Calculated properties

Compound & System & Method & Remark & Lower principal in-plane strain from the bulk's lattice (positive if tensile) [%] & Higher principal in-plane strain from the bulk's lattice (positive if tensile) [%] & Energy gained by relaxing the in-plane lattice [meV per cation] \\
\hline
isolated slab with 4 metal-atom layers built from bulk ferroelectric Pca21 HfO$_2$ in the (100) orientation & polar c direction, relaxed lateral lattice parameters, as-cut area basis, both faces bare & r²SCAN+rVV10 & not checked against measurements; the film left that phase as it relaxed, and what it became depends on the search & -6.87 & 8.14 & 204.4 \\
unsupported ($\bar{1}$11) nanosheet comprising 8 cationic layers of m-Hf$_{0.5}$Zr$_{0.5}$O$_2$ (P21/c) & Hf/Zr alternating plane by plane, lateral cell relaxed, areas of the unrelaxed cut, unpassivated & r²SCAN+rVV10 & not checked against measurements & -0.93 & -0.23 & 3.3 \\
6-cation-layer α-Al$_2$O$_3$(11$\bar{2}$0) slab (corundum, R$\bar{3}$c) in vacuum & indexed to lattice parameters 4.8, 4.8 and 13.0 Å, clean slab with relaxed in-plane lattice vectors, areas of the bulk-truncated slab & r²SCAN+rVV10 & not checked against measurements & -1.29 & 0.35 & 4.4 \\